DFT results

At the PBEsol on r2SCAN+rVV10 geometries level, a vacuum-separated Hf$_{0.5}$Zr$_{0.5}$O$_{2}$ (001) slab containing 6 cation planes and constructed from the tetragonal structure (space group P42/nmc) (Miller indices referred to a 3.6 × 3.6 × 5.2 Å cell, alternating Hf and Zr planes, 1 HF adsorbed per 26 Å² cell on each surface) (remark: not checked against measurements) shows a ΔE$_{bulk}$ of the parent phase relative to the m-phase (P21/c) of 106.7 meV per cation. According to LDA on r2SCAN+rVV10 geometries, a vacuum-separated HfO$_{2}$ (001) slab containing 6 cation planes and constructed from the tetragonal structure (space group P42/nmc) (hkl in the 3.6 × 3.6 × 5.2 Å cell setting, O → 2 F substitution at a coverage of 1 per 25 Å² on each surface) (remark: not checked against measurements) has a ΔE$_{bulk}$ of the parent phase relative to the m-phase (P21/c) of 114.6 meV per cation. According to one-shot HSE06 on r2SCAN+rVV10 orbitals and geometries, a free-standing (110) slab of nonpolar orthorhombic (Pbcn) ZrO$_{2}$ with 4 cation layers (orientation given in the axes of a 5.0 × 5.6 × 5.2 Å cell, both faces clean) (remark: not checked against measurements) has a ΔE$_{bulk}$ of the parent phase relative to the m-phase (P21/c) of 108.6 meV per cation.